crystal	system	functional	remark	result
the second transition state in the aqueous cleavage of the Si-N bond of SiF3-NH2 (a cluster model of silicon nitride) by F⁻	3 further explicit waters, etchant at 1 mol/L, associative path; at this point: Si-O forms	B3LYP-D4/C-PCM	-	Si–N(leaving group) distance 1.770 angstrom; magnitude of the imaginary wavenumber 81 1/cm; forming Si–O bond distance 2.678 angstrom; angle between the forming bond and the leaving-group bond 84 deg
fluorine substituting for oxygen in amorphous InGaZnO₄ with a low density of 4.75 g/cm³	on the oxygen site formerly bound to gallium at 1.88 Å, zinc at 2.01 Å and indium at 2.26 and 2.45 Å	HSE06 (relaxed in HSE06)	a learned potential made the glass; not checked against measurements; one site in one model	O-vacancy filling reaction energy vs. ½F₂ (q_empty = 0, q_filled = +1, EF at CBM, favorable below zero) -4.54 eV; O-vacancy filling reaction energy vs. ½F₂ (q_empty = +2, q_filled = +1, EF at CBM, favorable below zero) -4.72 eV